Computed values

| Formula | Case | Functional | Remark | NQCC C_Q for ¹⁷O [MHz] |
|---|---|---|---|---|
| low-density a-InGaZnO₄ (ρ = 5.24 g/cm³) | O atom (bonded to 1 Ga and 2 Zn; 2.72 Å from the defect) at an O vacancy holding one H (charge -1; as H on metal; the missing O was bonded to 2 Ga and 1 Zn; nearest metals Ga at 2.0 Å, Ga at 2.2 Å, In at 2.6 Å, Zn at 2.6 Å and Ga at 3.3 Å) | LAK on r2SCAN geometries | such values missed their lab check; a learned potential made the glass; it may ionize in a larger cell; metals trap two of the electrons, and in HSE06 such forms are almost never as stable as charge +1 | 5.39 |